First-principles data

We ran DFT-PBEsol on the band of the symmetric Si-H stretch of SiH3 bonded to Ge (one mode per cell) at the reacting site after the step SiH4(g) → SiH3* + H* (at the two atoms of one dimer (bare Ge and bare Ge)) on Si(001)-(2×1) surface terminated with hydrogen except at the reaction site (A_cell = 2.4 nm²) (remark: the product may have lower forms) and found that its harmonic wavenumber is 2130 cm-1. We ran ωB97X-D3(BJ) on gaseous TeO(OH) (name: hydroxooxotellurium) and found that its harmonic wavenumber (mode 1 of 6 in ascending order) is 227 cm-1, its harmonic wavenumber (mode 2 of 6 in ascending order) is 240 cm-1, its harmonic wavenumber (mode 3 of 6 in ascending order) is 646 cm-1, its harmonic wavenumber (mode 4 of 6 in ascending order) is 888 cm-1, its harmonic wavenumber (mode 5 of 6 in ascending order) is 950 cm-1 and its harmonic wavenumber (mode 6 of 6 in ascending order) is 3818 cm-1.